First-principles data

Ba₄BiAsO₈ (No. 65), +0.75% [100] uniaxial strain | MACE-MPA-0 (machine-learned potential) (remark: without LO-TO splitting) | highest-frequency Γ mode without LO–TO splitting 598 cm^-1
Sn3Ge5 (P-4m2), +0.75% biaxial strain in the (110) plane | GGA-PBEsol | lowest Γ-point phonon frequency excluding acoustic modes (imaginary reported as negative) 46.86 cm^-1